Calculated properties

Crystal	System	Theory	Remark	Activation energy of the defect's diffusivity (charge +2, 100 to 400 °C) [eV]	Log10 of the diffusivity's Arrhenius prefactor in cm²/s (charge +2, 100 to 400 °C)
oxygen vacancy (V_O) in low-density amorphous InGaZnO4 (ρ = 4.75 g/cm³)	168-atom sample no. 7	DD-PBE0 + transition-state theory with r²SCAN prefactors	a learned potential made the glass; not checked against measurements	1.65	-3.2